DFT (PBEsol) predicts that RbAlS2 (C2/c) has a direction-averaged hole mass m_h (harmonic mean) of 1.563 m_e, a G_H of 8.88 GPa, a Hill Young's modulus E_H of 22.75 GPa, a median optical transition energy E_med of 7.015 eV, a Poisson's ratio (Voigt–Reuss–Hill average) of 0.282 and a v_L (polycrystal) of 3.324 km s⁻¹.
DFT (r2SCAN) predicts that B substituting for C (next to 6 Nb) in TaNb2MoC2 (P3m1) (1 in 8) has a unit cell dimension a of 3.117 Å, a c-axis lattice parameter of 9.769 Å, an average bond length at the dopant site (6 nearest neighbors) of 2.217 Å and a relative change in volume per atom of 0.603 %.
hybrid DFT (HSE06) predicts that a (110) film of CrIr4 (about 8 Å thick ({210} on the underlying cubic axes), with Au for the outermost Ir) has a calculated E_gap of 0.00 eV.
DFT (r2SCAN) predicts that neutral interstitial lithium in Mg6NiO8 (Fm-3m) (60-atom cell) has a total spin moment m_s of the cell of 1 μ_B and a largest atomic spin magnetic moment of 0.839 μ_B.
hybrid DFT (HSE06) gives a (100)-oriented ScNiSn surface (Pnma) (13.2 Å film) a calculated E_gap of 0.00 eV.
hybrid DFT (HSE06) predicts that Co2Ge3O8 (C2/m) has a calculated widest band gap in the vicinity of the Fermi level of 3.638 eV, a calculated energy gap between occupied and unoccupied states of 3.638 eV and a largest atomic spin magnetic moment of 2.726 μ_B.
DFT (PBEsol) gives a slab cut parallel to the (110) plane of Ti2ZnGe3 (about 8 Å thick (on the ordered crystal's own axes), with Mn for the outermost Ti) a mean density of states in a window of roughly ±0.2 eV centred on E_F of 0.578 states/eV per atom, a spin polarization near the Fermi level of -8.95 % and a largest atomic spin magnetic moment of 2.847 μ_B.
OFR2 predicts that a bismuth atom occupying a selenium lattice site (site 3 of 7) in TiMo3Se7Te (P1) (1 in 14) has a mean density of states in a window of roughly ±0.4 eV centred on E_F of 0.537 states/eV per atom.
DFT (PBEsol) predicts that a (001)-oriented Sn3Se4 surface (C2/m) (12.4 Å film) has a mean density of states in a window of roughly ±0.2 eV centred on E_F of 0.294 states/eV per atom.
DFT (PBEsol) predicts that a neutral vacant niobium site in NbTi3Si3Ge (Pm) (32-atom cell) (remark: doubtful: the cell, or its vacuum, may be too small for this result) has a mean outward relaxation of the nearest neighbours around the defect of -0.103 Å and a maximum displacement of a host atom from its unrelaxed position of 0.599 Å.
DFT (r2SCAN) gives Te substituting for I (1-fold site) in AgTl2I3 (R-3) (1 in 18) an energy of substitution of 1.92 eV.
DFT (r2SCAN) predicts that a (101)-oriented Hf2Nb2Zn surface (I4/mmm) (9.8 Å film) has a vacuum work function of 3.39 eV.